Computed values

Compound & Symmetry & Theory & Volume [Å³/atom] \\
\hline
Ta2NbIn & P4/mmm & GGA-PBEsol & 18.4 \\
AuRh3 & Pm-3m, no. 221 & LDA & 14.1 \\